B3LYP-D4/C-PCM with 12 explicit outer waters predicts that aqueous [Si(C2H3O2)(OH)3] (tetrahedral, singlet, ligand bound by 1 carboxyl O; ligand, in any protonation state: acetate) has a mean coordination bond length ⟨Si–O(carboxyl)⟩ of 1.683 Å, an average silicon–hydroxide bond distance of 1.624 Å, a nHB donated to outer-shell waters of 3 and a number of HOH···solute hydrogen bonds from the outer waters of 4.

PBEsol + non-self-consistent spin-orbit coupling on rescaled r²SCAN geometries predicts that a substrate-free layer, 1.17 nm thick, parallel to the (110) plane of cubic Nb (space group Im-3m, no. 229) (5 ML thick) has a Fermi-level DOS per atom of 1.31 states/(eV atom).

HSE06 gives a vacancy of As next to interstitial H in CuAu-I ordered InGaAs2 (space group P-4m2) (an ordered alloy, in its lowest form at each charge) (remark: not checked against measurements) a (+2/0) charge transition level above the VBM at -1.5% hydrostatic volume change of 0.288 eV, a (+2/0) charge transition level above the VBM at +1.5% hydrostatic volume change of 0.398 eV, an ε(+2/0) − E_VBM at -2% biaxial (001) strain of 0.147 eV, an ε(+2/0) − E_VBM at +2% biaxial (001) strain of 0.476 eV, a (+2/0) charge transition level above the VBM at -1% strain under uniaxial stress along [100] of the tetragonal cell, most favorable defect orientation of 0.253 eV and a (+2/0) charge transition level above the VBM at +1% strain under uniaxial stress along [100] of the tetragonal cell, most favorable defect orientation of 0.344 eV.

RPBE//rev-vdW-DF2 gives the elementary step CHNH2* + * → CNH2* + H* on Mo(110) an Ea from the adsorbed reactant of 0.34 eV.

r2SCAN predicts that a Ga atom (neighbours O at 1.80, 1.83, 1.86 and 1.93 Å; nearest metal Zn at 3.02 Å; 3.93 Å from the defect) at an O vacancy (charge +1; the missing O was bonded to 1 Ga and 3 Zn; nearest metals Zn at 1.7 Å, Zn at 1.7 Å, Zn at 2.5 Å, Ga at 2.8 Å and Zn at 3.1 Å) in a-InGaZnO (In:Ga:Zn = 1:3:6) (remark: not checked against measurements; a learned potential made the glass; this method's Ga and In couplings were 30 to 70% too small in two measured radicals; the isotropic part lacks core polarization; this form is never the stable one in HSE06) has a Fermi contact term of the ⁶⁹Ga nucleus of 47.6 MHz, a smallest-magnitude principal component of the ⁶⁹Ga HFC tensor of 46.2 MHz, a ⁶⁹Ga hyperfine coupling Ayy (intermediate-magnitude principal value) of 46.4 MHz and a principal ⁶⁹Ga HFCC (largest in magnitude) of 50.3 MHz.

r²SCAN-D4//PBE0-D3(BJ) gives the gas-phase reaction Ti(C5Me5)(NMe2)3 → Ti(C5Me5)(NMe2)2 + NMe2 (remark: not checked against measurements) a bond dissociation enthalpy at 298 K of 262.8 kJ/mol.

r2SCAN gives orthorhombic Ca2Pd2Ge (space group Fdd2, no. 43) (r2SCAN-relaxed structure, c < a < b) a ⟨vF⟩ of 3.88 ×10⁵ m/s.

r²SCAN+rVV10 predicts that wurtzite-type AlN with yttrium substituted on 8.33% of the cation sites ((0001) film, biaxial strain ε = +1%, one quasi-random cation arrangement in an Al44Y4N48 cell) has a V per cation of 22.07 Å^3, a c/a ratio of 1.559, a mean wurtzite u value of 0.3879 and a mean in-plane stress (tensile positive) of 4.0 GPa.

DD-RSH-CAM predicts that Cu_{i} in B20 RuSi (remark: an unsure finite-size correction; a lower state may be missing; this method missed its lab check on levels) has a zero-phonon line energy E_ZPL for capture of a hole by the defect with charge 0 of 0.25 eV, a relaxation energy E_rel (hole capture, initial charge 0) of 0.06 eV, a luminescence peak if a centre of charge 0 captures a hole radiatively of 0.19 eV and an emission FWHM at 300 K for hole capture in charge state 0 of 0.14 eV.

PBEsol (partly with r²SCAN force constants) + T-matrix and Boltzmann transport gives a substitutional vanadium impurity at the In site in bixbyite In2O3 (space group Ia-3, no. 206) (In(C2) site, q = +2, without phonon-carrier scattering, n_def = 1e20 cm⁻³, T = 300 K, RTA) (remark: the same calculation in r2SCAN missed its lab check on dopants that give free carriers; the defect's scattering is probably a little low) a frequency below which phonons contribute 50% of κL of 1.3 THz and a Λph at 50% cumulative κph of 140 nm.

rev-vdW-DF2 predicts that the reaction NiCp2* → Ni(Cp)* + (Cp)* on Si-terminated NiSi2(111) (remark: this method missed its lab check; DFT didn't follow the whole path) has an Ea from the adsorbed reactant of 0.63 eV and a transition-state energy referenced to the vapour-phase reactant of -0.60 eV.

HSE06 ΔSCF on r²SCAN geometries predicts that a Zn atom (neighbours O at 1.93, 2.09 and 2.12 Å; H at 1.62 Å; nearest metal Zn at 2.94 Å; 1.62 Å from the defect) at an O vacancy holding two H (charge 0; as two H on metals; the missing O was bonded to 1 In, 1 Ga and 2 Zn; nearest metals Ga at 1.9 Å, Zn at 2.1 Å, Zn at 2.1 Å, In at 2.4 Å and Zn at 3.3 Å) in amorphous In-Ga-Zn oxide (In:Ga:Zn = 2:1:3) (remark: not checked against measurements; a learned potential made the glass) has a Zn 2p core-level binding energy shift relative to the Zn average in the defect-free film of 0.65 eV.

LDA on PBEsol geometries gives Ir65B35 (amorphous) (rapidly cooled from the liquid state) (remark: a learned potential made the glass) a DOS(EF) of 0.64 states/(eV atom).

r²SCAN+rVV10 gives yttrium-doped GaN, hexagonal BN-like polymorph with planarity enforced, 50% cation-site doping (zero stress, one Ga24Y24N48 special quasirandom structure (SQS)) (remark: not checked against measurements) an energy relative to the wurtzite phase of 143.2 meV per formula unit.

r2SCAN predicts that an O atom (bonded to 2 In and 1 Ga; 2.48 Å from the defect) at interstitial H (charge -1; as H on metal; nearest metals Ga at 1.7 Å, In at 2.0 Å, In at 2.7 Å, Ga at 3.0 Å and In at 3.6 Å) in indium gallium oxide (amorphous, 1 In per 1 Ga) (remark: such values missed their lab check; a learned potential made the glass; usually not the lowest form at this charge) has a ¹⁷O NMR quadrupolar coupling parameter C_Q of -2.99 MHz and a quadrupolar asymmetry parameter ηQ of 0.88.

r²SCAN+rVV10 predicts that a lone Mo adatom on the Ge-alloyed W(110) surface, with Ge in 25% of top-layer sites (remark: the adatom is metastable, as it's lower once it enters or rearranges the surface; the added element's arrangement is assumed) has a minimum adatom–W distance in the ground-state adsorption geometry of 2.42 Å, a vertical adatom height in the most favourable adsorption site, referenced to the clean surface's outermost atom of 1.54 Å, a QTAIM (Bader) charge at the minimum-energy site of -0.02 e and an adatom local spin magnetic moment, magnitude, by Hirshfeld analysis at the energetically most favorable site of 0.00 Bohr magnetons.